First-principles data

tetragonal SnMn$_7$N$_2$ (P4/mmm) by r2SCAN meta-GGA → absorption of a small sphere in water (400 to 700 nm) 17 μm²/μm³, absorption of a small sphere in water (700 to 1350 nm) 6.9 μm²/μm³
Mg2PoSe (I-42d) by r²SCAN shifted to the HSE06 gap+SOC → calculated onset above band gap 0.13 eV, onset of direct absorption at 10 per μm 3.35 eV, direct absorption at 589 nm 1.6 per μm, efficiency of an ideal solar cell 0.5 μm thick by direct absorption 21.2 %
cubic MnLu$_2$S$_4$ (Fd-3m) by r2SCAN meta-GGA → largest spin moment within a sphere 4.28 μB
orthorhombic Al$_2$GaRuSc$_3$Ge$_2$ (Amm2) by r2SCAN meta-GGA → reflectance (450 nm) 52 %, reflectance (550 nm) 45 %, reflectance (633 nm) 49 %, reflectance (650 nm) 49 %
rhombohedral SnAu$_2$Ba (R-3m) by r2SCAN meta-GGA → calculated band gap 0.00 eV
monoclinic Cs$_3$Pb$_2$C$_3$O$_9$I (C2/m) by r2SCAN meta-GGA → electrons per atom (filled shells, Cs 5p) 6.0, band centre from the valence band top (filled shells, Cs 5p) -7.03 eV, electrons per atom (filled shells, Pb 6s) 1.8, band centre from the valence band top (filled shells, Pb 6s) -5.72 eV, electrons per atom (filled shells, Pb 6p) 1.1, band centre from the valence band top (filled shells, Pb 6p) -2.99 eV
monoclinic Tl$_4$Br$_3$F$_2$ (C2/m) by r²SCAN+rVV10 → interband ε2 (3 eV) 0.19, interband ε2 (5 eV) 4.6
C18H18Br2N2O2 (P-1) by r²SCAN+rVV10 → electrons per atom (filled shells, C 2p) 2.7, band centre from the valence band top (filled shells, C 2p) -4.94 eV, electrons per atom (filled shells, H 1s) 0.7, band centre from the valence band top (filled shells, H 1s) -5.69 eV, electrons per atom (filled shells, O 2p) 4.7, band centre from the valence band top (filled shells, O 2p) -3.24 eV